- pristine Ru(0001), surface Ru atom (bonded to 9 Ru, and to Cl and Hf of the adsorbate; level with the adsorbate-free surface's top heavy atom) beside intact adsorbed HfCl4, coverage 0.99 × 10¹⁴ cm⁻²: r2SCAN on r2SCAN+rVV10 geometries ground-state Bader charge of Ru 0.02 e, Bader charge on core-ionised Ru, counting the hole's positive charge -0.26 e
- additional ruthenium atom in the amorphous La2O3 matrix, total cell charge +1, mean over cells of the lowest-energy site: DFT-r2SCAN (remark: a learned potential made the glass) Ru Bader charge 0.58 e, net spin moment 1 Bohr magnetons
- a-Si3N4 with 4.3 NH2/nm² and 4.3 NH/nm², Ru atom (bonded to 4 O, and to N of the surface) of intact adsorbed RuO4, coverage 0.86 × 10¹⁴ cm⁻²: r2SCAN on r2SCAN+rVV10 geometries (remark: one small patch, and a learned potential made the glass; the surface is metastable, as it has a lower form; a bond of the surface opens) ground-state Bader charge of Ru 1.84 e, site-resolved Ru spin moment in the electronic ground state 0.14 Bohr magnetons
- pristine RuAl(110), Ru atom (bonded to 7 C, and to 2 Al of the surface) of intact adsorbed tricarbonyl(1,3-cyclohexadiene)ruthenium, coverage 1.00 × 10¹⁴ cm⁻²: r2SCAN on r2SCAN+rVV10 geometries ground-state Bader charge of Ru 0.25 e, Bader charge on core-ionised Ru, counting the hole's positive charge -0.03 e, screening electrons gained by the adsorbate with the core hole (Bader count, which overstates charge transfer) 0.91
- one ruthenium atom on an unsupported, defect-free monolayer of 1T-HfS2, relaxed adsorption geometry: r2SCAN+rVV10 Ru Bader charge 0.24 e, Hirshfeld spin moment of Ru 1.58 Bohr magnetons, net spin moment 2 Bohr magnetons, shortest Ru-S distance 2.32 Å, shortest Ru-Hf distance 2.89 Å
- additional ruthenium atom in the amorphous La2Si2O7 matrix, total cell charge +3, mean over cells of the lowest-energy site: DFT-r2SCAN (remark: a learned potential made the glass) Ru Bader charge 1.50 e, net spin moment 2 Bohr magnetons
- an extra Ru atom in hydrogenated amorphous silicon carbonitride (SiCN:H) with 21% H, charge -1, mean over cells' lowest sites: DFT-r2SCAN (remark: the glass is a bond-switching model; the guest binds to a flaw of the glass in some cells) Ru Bader charge -0.40 e, net spin moment 1 Bohr magnetons
- bare Pt(111), Ru atom (in C9H9O3Ru; bonded to 7 C, and to Pt of the surface) of the adsorbed product of the step Ru(dmbd)(CO)3 → C9H9O3Ru* + H* (Ru(dmbd)(CO)3 dissociates at a C-H bond of one of the diene's methyls; dmbd = 2,3-dimethylbutadiene), coverage 0.94 per nm²: r2SCAN on r2SCAN+rVV10 geometries (remark: the program warned about the relaxation's electronic state; the product may have lower forms) ground-state Bader charge of Ru 0.70 e, Bader charge on core-ionised Ru, counting the hole's positive charge 0.34 e, screening electrons gained by the adsorbate with the core hole (Bader count, which overstates charge transfer) 0.95